DFT results

Task: estimate the r2SCAN result for AmSb5O12 (R-3m).
Answer: site-projected magnetic moment of Am 5.71 μ_B

Task: estimate the r2SCAN result for orthorhombic RhHf$_3$O (Cmcm).
Answer: density of states at the Fermi level with spin-orbit coupling 0.41 per eV per atom and E$_{coh}$ (SOC) 6.75 eV/atom

Q: What does r2SCAN+rVV10 give for monoclinic Bi$_2$InMg$_2$ (P2$_1$/m)?
A: The number of 5s electrons per indium atom in filled states is 1.5, the occupied In 5s band center relative to the Fermi level is -4.60 eV, the number of 5p electrons per indium atom in filled states is 1.8, the number of 6s electrons per bismuth atom in filled states is 1.8, the occupied Bi 6s band center relative to the Fermi level is -10.80 eV and the number of 6p electrons per bismuth atom in filled states is 4.1.

Task: estimate the r2SCAN+rVV10 shifted to the HSE06 gap result for monoclinic InBr$_2$Cl (Cm).
Answer: principal index of refraction at λ = 589 nm with vibration direction 3° from c 1.98, 589 nm index of refraction with vibration direction approximately normal to (100) 2.00 and refractive index n along [010] at λ = 589 nm 2.02

Task: estimate the r2SCAN result for cubic IrCoY$_2$ (Fm-3m).
Answer: shortest Y–Co distance 2.95 Å and shortest Y–Ir distance 2.95 Å

Task: estimate the r2SCAN+rVV10 result for monoclinic Pu$_2$AcCs$_3$S$_6$ (C2/m).
Answer: electron effective mass along a 31 mₑ

Q: What does r2SCAN give for orthorhombic lithium zinc germanate (Li$_2$ZnGeO$_4$) (Pmn2$_1$)?
A: The m*$_h$,∥c is 4.0 mₑ, the hole effective mass along [100] is 4.0 mₑ and the hole effective mass along the b axis is 6.3 mₑ.

Q: What does r2SCAN+U give for triclinic IrCoCa$_2$O$_6$ (P-1)?
A: The absolute value of the spin moment μ$_S$ at the Co site (SOC included) is 2.57 μ_B, the absolute value of the spin moment μ$_S$ at the Ir site (SOC included) is 1.03 μ_B and the absolute value of the spin moment μ$_S$ at the O site (SOC included) is 0.14 μ_B.